Task: estimate the r2SCAN ΔSCF result for an O atom (neighbours Ga at 1.84 Å (which has 4 O), Zn at 1.95 Å (4 O), In at 2.09 Å (5 O); 2.58 Å from the defect) at an O vacancy holding one H (charge +1; as H on metal; the missing O was bonded to 1 In, 1 Ga and 1 Zn; nearest metals Zn at 2.0 Å, Ga at 2.0 Å, In at 2.5 Å, Ga at 2.7 Å and Ga at 3.1 Å) in glassy InGaZnO4 (remark: not checked against measurements; a learned potential made the glass; without the cell's charged background, about 0.2 eV higher per unit of positive charge).
Answer: core-level O 1s binding-energy shift (relative to its element's mean in the defect-free film) 0.44 eV

Q: What does RPBE ΔSCF on r2SCAN+rVV10 geometries give for an O atom (bonded to N, and to Al of the surface) of intact adsorbed N2O on pristine NiAl(110) (adsorbed at an areal density of 1.08/nm²) (remark: not checked against measurements; at best metastable, as a reacted form is lower)?
A: The core-level O 1s binding-energy shift (relative to O bonded to N in gaseous N2O, after adding the adsorbate-free surface's work function) is -6.46 eV.

Q: What does r2SCAN ΔSCF give for an O atom (neighbours Zn at 1.96 Å (which has 4 O), Zn at 1.99 Å (4 O), In at 2.05 Å (5 O); 3.53 Å from the defect) at an O vacancy (charge 0; the missing O was bonded to 2 In and 1 Ga; nearest metals Ga at 1.5 Å, In at 1.8 Å, Zn at 3.2 Å, In at 3.3 Å and Zn at 3.4 Å) in amorphous indium gallium zinc oxide with an atomic ratio of In:Ga:Zn = 5:1:6 (remark: not checked against measurements; a learned potential made the glass; includes a lasting rearrangement of the glass)?
A: The core-level O 1s binding-energy shift (relative to its element's mean in the defect-free film) is -0.38 eV.

Task: estimate the r2SCAN ΔSCF result for an O atom (neighbours In at 2.06 Å (which has 6 O), In at 2.15 Å (5 O), In at 2.19 Å (5 O)) in amorphous In-Ga-Zn oxide (In:Ga:Zn = 3:1:1) (defect-free, quenched sample 2) (remark: not checked against measurements; a learned potential made the glass).
Answer: core-level O 1s binding-energy shift (relative to its element's mean in the defect-free film) -0.56 eV

Task: estimate the HSE06 ΔSCF on r2SCAN+rVV10 geometries result for an O atom (in C5H2F6O2; bonded to H and C; accepting an H bond from O, donating an H bond to O) of reacted hexafluoroacetylacetone (enol) (inserted into a surface Si-Si bond) on OH- and H-passivated Si(100)-2×1 (one of each per dimer, OH lining one side of the row and H the other) (adsorbed at an areal density of 0.85/nm²) (remark: not checked against measurements; other products may be lower).
Answer: core-level O 1s binding-energy shift (relative to O bonded to H and C in gaseous Hhfac) -2.16 eV

Task: estimate the RPBE ΔSCF on r2SCAN+rVV10 geometries result for an O atom (bonded to C and Al, and to Ir of the surface) of intact adsorbed AlMe2(OiPr) on clean Ir(111) surface (adsorbed at an areal density of 0.98/nm²) (remark: not checked against measurements; partly dissociated, with a bond stretched by over 18%).
Answer: core-level O 1s binding-energy shift (relative to O bonded to C and Al in gaseous AlMe2(OiPr), after adding the adsorbate-free surface's work function) -0.30 eV

Task: estimate the HSE06 ΔSCF on r2SCAN geometries result for the (Si_Al–V_Al) defect complex in α-Al2O3 (No. 167) (charge -2, atom: O with 3 Al at 1.76 to 1.84 Å, 2.1 Å from the defect) (remark: such values missed their lab check).
Answer: core-level O 1s binding-energy shift (relative to the perfect crystal) -1.68 eV

Q: What does PBEsol ΔSCF on r2SCAN geometries give for the (Si_Hf–N_i) defect complex in monoclinic HfO2 (charge -1, on the O site with 4 Hf at 2.14 to 2.25 Å, atom: O with 1 N at 1.45 Å and 2 Hf at 2.06 to 2.09 Å, 1.5 Å from the defect) (remark: such values missed their lab check)?
A: The core-level O 1s binding-energy shift (relative to the same site in the perfect crystal) is 0.63 eV and the core-level O 1s binding-energy shift (relative to the mean over O's sites in the perfect crystal) is 0.87 eV.

Q: What does r2SCAN ΔSCF give for the (B_Ge–O_i) defect complex in diamond-cubic Ge (at the measured lattice, charge -1, atom: O with 1 B at 1.37 Å and 1 Ge at 1.79 Å, part of the defect) (remark: such values missed their lab check; one k-point can split like atoms by about 0.3 eV)?
A: The core-level O 1s binding-energy shift (relative to interstitial O at charge 0) is 0.31 eV, the initial-state part of the O 1s shift (relative to interstitial O at charge 0) is 0.05 eV and the final-state (screening) part of the O 1s shift (relative to interstitial O at charge 0) is 0.26 eV.

Q: What does LAK ΔSCF on r2SCAN geometries give for an O atom (neighbours Zn at 1.89 Å (which has 4 O), Zn at 2.07 Å (5 O), In at 2.10 Å (6 O), In at 2.42 Å (6 O); 2.61 Å from the defect) at interstitial H (charge -1; as H on metal; nearest metals Zn at 1.6 Å, Zn at 1.9 Å, In at 2.9 Å, Zn at 3.0 Å and Zn at 3.0 Å) in amorphous In-Zn oxide (In:Zn = 1:3) (remark: not checked against measurements; a learned potential made the glass; usually not the lowest form at this charge; without the cell's charged background, about 0.2 eV higher per unit of positive charge)?
A: The core-level O 1s binding-energy shift (relative to its element's mean in the defect-free film) is -0.75 eV.

Task: estimate the RPBE ΔSCF on r2SCAN+rVV10 geometries result for an O atom (bonded to 2 O) of intact adsorbed O3 on pristine TiN(100) (adsorbed at an areal density of 0.86/nm²) (remark: not checked against measurements; at best metastable, as a reacted form is lower).
Answer: core-level O 1s binding-energy shift (relative to O bonded to 2 O in gaseous O3, after adding the adsorbate-free surface's work function) -11.60 eV

Task: estimate the HSE06 ΔSCF on r2SCAN+rVV10 geometries result for an O atom (in Cl3GaHHfO2; bonded to H and Ga; accepting an H bond from O) of the adsorbed product of the step Ga-O-H* + HfCl4 → Ga-O-HfCl3* + HCl (earlier: GaMe3 binds at O-H and loses Me as CH4, then H2O replaces the grafted group's Me with OH, releasing CH4 (twice)) on α-cristobalite SiO2(101) surface with 4.9 single silanol groups per nm² (adsorbed at an areal density of 0.61/nm²) (remark: not checked against measurements; the product may have lower forms).
Answer: core-level O 1s binding-energy shift (relative to O bonded to 2 H in gaseous H2O) -2.06 eV

Q: What does r2SCAN ΔSCF on HSE06 geometries give for an O atom (bonded to 1 Si at 1.66 Å and 3 Ga at 2.21 to 2.27 Å; 1.0 Å into the β-Ga2O3 from the interface) in a stack of a-SiO2/β-Ga2O3(-201) (remark: atoms' shifts narrowly missed their lab check; one small model of the interface)?
A: The core-level O 1s binding-energy shift (relative to the mean line inside the β-Ga2O3) is 0.46 eV.

Q: What does HSE06 ΔSCF give for an O atom (bonded to 2 Si at 1.60 Å with an angle of 152°; 3.9 Å from the defect's centre; 2.6 Å into the amorphous SiO2 from the interface) at an O vacancy (charge 0; 3.9 Å into the amorphous SiO2 from the interface) in a stack of SiO2-covered Si(001) (remark: atoms' shifts narrowly missed their lab check; one small model of the interface)?
A: The core-level O 1s binding-energy shift (relative to the mean line inside the amorphous SiO2 without the defect) is -0.35 eV.

Q: What does HSE06 ΔSCF on r2SCAN+rVV10 geometries give for an O atom (in C2H5O; bonded to C, and to Zn of the surface; accepting 2 H bonds from O) of reacted EtOH (split into C2H5O (on Zn) and H (on O)) on hydroxylated wurtzite ZnO(0001) (5.6 bridging OH/nm²) (adsorbed at an areal density of 0.92/nm²) (remark: not checked against measurements; the slab has an unscreened polarization field; other products may be lower)?
A: The core-level O 1s binding-energy shift (relative to O bonded to H and C in gaseous EtOH) is -4.87 eV.

Q: What does PBEsol ΔSCF on r2SCAN geometries give for an O atom (bonded to 3 Hf at 2.08 to 2.12 Å; 3.1 Å from the defect's centre; 4.3 Å into the monoclinic HfO2(010) from the electrode's outer plane) at N on O's site (4.3 Å into the monoclinic HfO2(010) from the electrode's outer plane) in a stack of TiN(001)/m-HfO2(010)/TiN(001) stack (remark: atoms' shifts narrowly missed their lab check; one small model of the interface; the stack has a lower, rebuilt form; includes a wider rearrangement of the stack; the shift's zero is unsure by a few tenths of an eV)?
A: The core-level O 1s binding-energy shift (relative to the mean line 3 to 5.5 Å from the metal in the monoclinic HfO2(010) without the defect) is 0.34 eV, the initial-state part of the O 1s shift (relative to the mean line 3 to 5.5 Å from the metal in the monoclinic HfO2(010) without the defect) is 0.40 eV and the final-state (screening) part of the O 1s shift (relative to the mean line 3 to 5.5 Å from the metal in the monoclinic HfO2(010) without the defect) is -0.06 eV.

Task: estimate the HSE06 ΔSCF on r2SCAN geometries result for an O atom (neighbours In at 2.15 Å (which has 6 O), In at 2.19 Å (6 O), In at 2.25 Å (6 O), In at 2.27 Å (6 O)) in amorphous indium gallium zinc oxide with an atomic ratio of In:Ga:Zn = 2:1:1 (pristine, quenched model 3) (remark: not checked against measurements; a learned potential made the glass).
Answer: core-level O 1s binding-energy shift (relative to its element's mean in the defect-free film) -0.30 eV

Task: estimate the PBEsol ΔSCF on r2SCAN+rVV10 geometries result for an O atom (in C5MoO5; bonded to C, and to 3 Mo of the surface) of the adsorbed product of the step Mo(CO)6 → Mo(CO)5* + CO* on clean Mo(110) surface (adsorbed at an areal density of 0.89/nm²) (remark: not checked against measurements; the product may have lower forms).
Answer: core-level O 1s binding-energy shift (relative to O bonded to C in gaseous hexacarbonylmolybdenum, after adding the adsorbate-free surface's work function) -3.09 eV

Task: estimate the HSE06 ΔSCF on r2SCAN geometries result for the (C_O–Ge_In) defect complex in bixbyite In2O3 (charge +3, on the In site with 6 O at 2.13 to 2.23 Å, atom: O with 1 C at 1.30 Å and 1 In at 2.19 Å, 1.3 Å from the defect) (remark: such values missed their lab check).
Answer: core-level O 1s binding-energy shift (relative to the perfect crystal) 3.94 eV

Q: What does HSE06 ΔSCF on r2SCAN geometries give for an O atom (neighbours In at 2.13 Å (which has 6 O), In at 2.17 Å (6 O), In at 2.26 Å (6 O), In at 2.39 Å (5 O); 3.6 Å from the defect) at interstitial H (charge -1; as H on metal; nearest metals In at 1.9 Å, In at 2.0 Å, Ga at 3.0 Å, In at 3.1 Å and In at 3.4 Å) in a-InGaO (In:Ga = 3:1) (remark: not checked against measurements; a learned potential made the glass; usually not the lowest form at this charge; includes a lasting rearrangement of the glass; without the cell's charged background, about 0.2 eV higher per unit of positive charge)?
A: The core-level O 1s binding-energy shift (relative to its element's mean in the defect-free film) is -0.15 eV.

Q: What does PBEsol ΔSCF on HSE06 geometries give for an O atom (bonded to 1 Si at 1.64 Å and 2 Hf at 2.12 to 2.31 Å; 2.6 Å from the defect's centre; 0.2 Å into the amorphous SiO2 from the interface) at interstitial H (charge -1; 0.5 Å into the amorphous SiO2 from the interface) in a stack of amorphous HfO2 on an amorphous SiO2 substrate (remark: atoms' shifts narrowly missed their lab check; one small model of the interface; includes a wider rearrangement of the stack)?
A: The core-level O 1s binding-energy shift (relative to the same atom without the defect) is 0.54 eV, the initial-state part of the O 1s shift (relative to the same atom without the defect) is 0.61 eV and the final-state (screening) part of the O 1s shift (relative to the same atom without the defect) is -0.07 eV.

Task: estimate the r2SCAN ΔSCF on r2SCAN+rVV10 geometries result for an O atom (bonded to Al and 2 Ru of the surface; one of 3 alike) of reacted O3 (split into 3 × O (on Al and Ru)) on pristine RuAl(110) (adsorbed at an areal density of 1.00/nm²) (remark: not checked against measurements; other products may be lower).
Answer: core-level O 1s binding-energy shift (relative to O bonded to O in gaseous O3, after adding the adsorbate-free surface's work function) -7.33 eV, initial-state part of the O 1s shift (relative to O bonded to O in gaseous O3, after adding the adsorbate-free surface's work function) -2.60 eV and final-state (screening) part of the O 1s shift (relative to O bonded to O in gaseous O3, after adding the adsorbate-free surface's work function) -4.73 eV

Q: What does HSE06 ΔSCF on r2SCAN geometries give for Sn_Zr in baddeleyite (ZrO2) (charge -2, atom: O with 2 Zr at 1.99 to 2.10 Å and 1 Sn at 2.17 Å, 2.2 Å from the defect) (remark: such values missed their lab check)?
A: The core-level O 1s binding-energy shift (relative to the same site in the perfect crystal) is -0.77 eV and the core-level O 1s binding-energy shift (relative to the mean over O's sites in the perfect crystal) is -1.02 eV.

Q: What does r2SCAN ΔSCF give for an O atom (neighbours Zn at 1.99 Å (which has 4 O), In at 2.16 Å (5 O), In at 2.17 Å (6 O), In at 2.46 Å (3 O); 2.4 Å from the defect) at an O vacancy (charge 0; the missing O was bonded to 3 In and 1 Ga; nearest metals In at 1.4 Å, Ga at 2.1 Å, In at 2.3 Å, In at 2.6 Å and Zn at 3.3 Å) in amorphous indium gallium zinc oxide with an atomic ratio of In:Ga:Zn = 3:2:1 (remark: not checked against measurements; a learned potential made the glass; it may ionize in a larger cell)?
A: The core-level O 1s binding-energy shift (relative to its element's mean in the defect-free film) is 0.05 eV.